SevenNet-0 (machine-learned potential) predicts that TiSiO4 (space group I-4) (-1% equibiaxial strain in (001)) has an average volume per atom of 20.6 Å^3/atom.